DFT results

MgAg6Au (P4/mmm) by r²SCAN => ε2 at 3 eV excluding the intraband (Drude) term 3.4, ε2 at 5 eV excluding the intraband (Drude) term 3.9
Sc2Pd2Zn (Immm, #71) by r²SCAN => ε2 at 0.5 eV excluding the intraband (Drude) term 55, ε2 at 0.75 eV excluding the intraband (Drude) term 53, ε2 at 1 eV excluding the intraband (Drude) term 30, ε2 at 1.25 eV excluding the intraband (Drude) term 25, ε2 at 1.5 eV excluding the intraband (Drude) term 19, ε2 at 2 eV excluding the intraband (Drude) term 12
ScHf2Zr3 (P-62m) by r²SCAN => ε2 at 0.5 eV excluding the intraband (Drude) term 45, ε2 at 0.75 eV excluding the intraband (Drude) term 57, ε2 at 1 eV excluding the intraband (Drude) term 44, ε2 at 1.25 eV excluding the intraband (Drude) term 32, ε2 at 1.5 eV excluding the intraband (Drude) term 26, ε2 at 2 eV excluding the intraband (Drude) term 32
Hf2Pt3Au3 (R32) by r²SCAN => ε2 at 3 eV excluding the intraband (Drude) term 17, ε2 at 5 eV excluding the intraband (Drude) term 12
MgNi4Au (F-43m) by r²SCAN => ε2 at 3 eV excluding the intraband (Drude) term 13, ε2 at 5 eV excluding the intraband (Drude) term 3.9
SrMg5Ge2 (Immm, #71) by r²SCAN => ε2 at 0.5 eV excluding the intraband (Drude) term 18, ε2 at 0.75 eV excluding the intraband (Drude) term 25, ε2 at 1 eV excluding the intraband (Drude) term 26, ε2 at 1.25 eV excluding the intraband (Drude) term 22, ε2 at 1.5 eV excluding the intraband (Drude) term 18, ε2 at 2 eV excluding the intraband (Drude) term 24
Ba4Pd3Ge (Pmm2, #25) by r²SCAN => ε2 at 3 eV excluding the intraband (Drude) term 11, ε2 at 5 eV excluding the intraband (Drude) term 4.4
Co3Pt (Pmmn, #59) by r²SCAN => ε2 at 0.5 eV excluding the intraband (Drude) term 83, ε2 at 0.75 eV excluding the intraband (Drude) term 45, ε2 at 1 eV excluding the intraband (Drude) term 33, ε2 at 1.25 eV excluding the intraband (Drude) term 37, ε2 at 1.5 eV excluding the intraband (Drude) term 43, ε2 at 2 eV excluding the intraband (Drude) term 38